Calculated properties

CF<sub>2</sub> adsorption on OH- and H-covered Si(100)-2×1, one OH and one H per dimer, all OH on the same side of the row (coverage 0.85 per nm², intact) was studied in ωB97M-V//r2SCAN+rVV10 (remark: not checked against measurements; at best metastable, as a reacted form is lower in r2SCAN+rVV10), where its energy of adsorption, negative when adsorption is favorable equals -0.37 eV.

Within PBEsol, Al-doped, O-deficient tetragonal HfO<sub>2</sub> (P42/nmc) with Al on 12.5% of cation sites and compensating vacancies on 3.12% of O sites (stress-free, one quasi-random Hf28Al4O62 cell) (remark: not checked against measurements; the tetragonal cell is distorted, and is tetragonal only on average) is found to have a shortest cell edge in the pseudocubic setting of 5.025 angstrom, a length of the middle pseudocubic axis of 5.051 angstrom and a length of the longest pseudocubic cell edge of 5.166 angstrom.

The vacancy–P complex (v<sub>O</sub>–P<sub>Si</sub>) in alpha-quartz SiO<sub>2</sub> (charge 0, spin 1/2, about C1 symmetry, nucleus: O with 2 Si at 1.62 to 1.64 Å, 1.64 Å from the atom with the most spin) was studied in HSE06, where its isotropic ¹⁷O hyperfine constant A<sub>iso</sub> equals -42.1 MHz, its uniaxial hyperfine constant b of the oxygen-17 nucleus (A∥ = a + 2b) equals -3.20 MHz, its C<sub>Q</sub>(¹⁷O) equals -5.71 MHz, its η<sub>Q</sub> equals 0.21, its spin density integrated over the atom's Voronoi cell equals 0.022 electrons and its local s-channel spin population (PAW-sphere projection) equals 0.005 electrons.

The H–P complex (H<sub>i</sub>–P<sub>Si</sub>) in β-Si<sub>3</sub>N<sub>4</sub> (charge -1, spin 1/2, about C1 symmetry, nucleus: P with 2 N at 1.74 to 1.76 Å, part of the defect and with the most spin) was studied in r2SCAN on HSE06 geometries (remark: this charge is never the stable one; the isotropic part lacks core polarization), where its ³¹P isotropic hyperfine interaction a<sub>iso</sub> equals 423 MHz and its dipolar ³¹P hyperfine coupling T (A∥ = A<sub>iso</sub> + 2T) equals 270 MHz.

A Ga atom (bonded to 4 O; 2.51 Å from the defect) at interstitial H (charge +1; as a hydroxyl; nearest metals Ga at 2.5 Å, Ga at 2.5 Å, Zn at 2.6 Å, In at 2.9 Å and In at 3.2 Å) in low-density amorphous InGaZnO<sub>4</sub> (4.75 g/cm³) was studied in HSE06 on r2SCAN geometries (remark: such values missed their lab check; a learned potential made the glass; the structure isn't a minimum in HSE06), where its ⁷¹Ga quadrupole coupling constant (C_Q) equals 16.9 MHz.

Within PBEsol, Al-substituted polar orthorhombic Hf<sub>0.5</sub>Zr<sub>0.5</sub>O<sub>2</sub> with Al on 6.25% of cation sites, having compensating vacancies on 1.56% and uncompensated vacancies on 1.56% of its O sites (stress-free, one quasi-random Hf15Zr15Al2O62 cell) (remark: not checked against measurements) is found to have a VRH bulk modulus of 196 GPa and a shear modulus (Voigt–Reuss–Hill average) of 88 GPa.

N at the Σ27(115)[1-10] STGB in fcc Cu (one solute atom per 1.00 nm²) was studied in r²SCAN (remark: only its sign was checked against measurements), where its effect of solute on work of separation, per solute atom, Rice-Wang (positive = cohesion-enhancing, negative = embrittling), ground-state solute site on either fracture surface equals -0.97 eV and its change in work of separation per unit area (solute at its most stable site on either fracture surface) equals -0.16 J/m2.

An O atom (bonded to Ti of the surface) of the adsorbed product of the step RuO4 → RuO3* + O* on clean TiN(100) (coverage 0.86 per nm²) was studied in r2SCAN+rVV10 (remark: may be in another magnetic state; the product may have lower forms), where its distance from adsorbate O to the bonded surface Ti atom equals 1.63 angstrom and its height relative to the topmost heavy atom of the surface before adsorption equals 2.1 angstrom.